Calculated properties

Compound & Case & Method & Remark & Effective coordination number of Sn & Largest displacement of Sn from its ideal site [Å] & Mean bond length of Hf [Å] & Shortest bond of Hf [Å] & Effective coordination number of Hf & Largest displacement of Hf from its ideal site [Å] \\
\hline
perovskite-phase SrHfO₃ with Sn occupying 2 of the Hf sites in 8 formula units & one SQS supercell relaxed to zero stress, P21/m symmetry & r2SCAN+rVV10 & not checked against measurements & 6 & 0.00 & 2.074 & 2.070 & 6 & 0.00 \\